- P63/mmc AuSn(10-11)/I4/mcm CuAl2(110) interface: r2SCAN+rVV10 work of separation 1.86 J/m², shortest distance across 2.45 Å, contact potential 0.0857 eV
- Pna21 ZnGeN2(010)/Pnna BiNbO4(010) interface: r2SCAN+rVV10 work of separation 1.28 J/m², shortest distance across 1.88 Å, interface dipole 2.35 eV
- P6/mmm LaGa2(10-11)/R-3m AgScO2(0001) interface: r2SCAN+rVV10 (remark: this method failed a lab check: work of separation) work of separation 2.70 J/m²
- P4/mbm Nb3Si2(100)/Im-3m Fe(110) interface, lattice match 2: r2SCAN+rVV10 work of separation 4.27 J/m², shortest distance across 2.25 Å, contact potential -1.55 eV
- P-6m2 MoP(10-10)/Pnma NiSi(001) interface: r2SCAN+rVV10 work of separation 2.37 J/m², shortest distance across 2.20 Å, contact potential 0.835 eV
- Fm-3m CaF2(111)/Cmcm MgTi2O5(001) interface: r2SCAN+rVV10 work of separation 0.685 J/m², shortest distance across 1.97 Å, interface dipole 0.373 eV
- F-43m GaN(100) on P42/mnm TiO2(100): r2SCAN+rVV10 work of separation 3.26 J/m², shortest distance across 1.80 Å, interface dipole 1.08 eV
- R-3m RbLaSe2(0001)/F-43m GaAs(111)B interface, lattice match 2: r2SCAN+rVV10 work of separation 0.581 J/m², shortest distance across 2.53 Å, interface dipole -3.71 eV
- Ag(111) deposited on N-terminated TaN(10−12) (tungsten carbide structure): r2SCAN+rVV10 work of separation 1.24 J/m², work of adhesion (at most twice the metal's surface energy) 1.24 J/m², contact angle 90.0 degrees, spacing 1.96 Å
- P4/nmm TaMoN(001)/Pnma CaSc2O4(001) interface: r2SCAN+rVV10 (remark: this method failed a lab check: work of separation) work of separation 1.86 J/m²
- Im-3m Li(111) on P63/mmc Zr(0001): r2SCAN+rVV10 work of separation 1.79 J/m², shortest distance across 2.98 Å, contact potential -1.47 eV
- P4/mbm Nb3Si2(100)/I41/a CaWO4(101) interface: r2SCAN+rVV10 (remark: this method failed a lab check: work of separation) work of separation 1.18 J/m²
- Pnma ZrPtGe(001)/Fm-3m Au(111) interface: r2SCAN+rVV10 work of separation 2.62 J/m², shortest distance across 2.65 Å, contact potential -0.767 eV
- R-3m Sr3P2O8(0001)/P63/mmc GaS(0001) interface: r2SCAN+rVV10 work of separation 0.276 J/m², shortest distance across 3.12 Å, interface dipole -0.217 eV
- C2/c Nb2O5(111)/C2/c YNbO4(010) interface: r2SCAN+rVV10 work of separation 0.949 J/m², shortest distance across 2.08 Å, interface dipole 0.605 eV
- Fm-3m TiC(100) on Fm-3m ThGe(100): r2SCAN+rVV10 work of separation 2.35 J/m², shortest distance across 2.07 Å, contact potential 0.779 eV
- P63/mmc V2GaC(0001) on F-43m BeSe(110): r2SCAN+rVV10 (remark: this method failed a lab check: work of separation) work of separation 2.06 J/m²
- Fm-3m Al(110)/Ia-3 La2O3(110) interface: r2SCAN+rVV10 (remark: this method failed a lab check: work of separation) work of separation 1.55 J/m²
- I-42d AgInS2(101)/I41/amd ZrSiO4(100) interface: r2SCAN+rVV10 work of separation 0.523 J/m², shortest distance across 2.22 Å, interface dipole 0.420 eV
- Fm-3m CaF2(110) on Fd-3m La2Zr2O7(110): r2SCAN+rVV10 work of separation 1.10 J/m², shortest distance across 2.25 Å, interface dipole -0.258 eV
- Fm-3m ZrN(100)/I4/mcm BaTe2(112) interface: r2SCAN+rVV10 (remark: this method failed a lab check: work of separation) work of separation 1.10 J/m²
- P63/mmc WB2(10-12)/P63mc MgTe(10-10) interface: r2SCAN+rVV10 (remark: this method failed a lab check: work of separation) work of separation 1.35 J/m²
- P63/mmc WSe2(0001)/P42/m La2Pd2O5(100) interface: r2SCAN+rVV10 work of separation 0.441 J/m², shortest distance across 2.90 Å, interface dipole 0.164 eV
- Pm-3m MgAu(110) on Pm-3m ZrRh3(110), fit 3: r2SCAN+rVV10 work of separation 3.21 J/m², shortest distance across 2.58 Å, contact potential -0.488 eV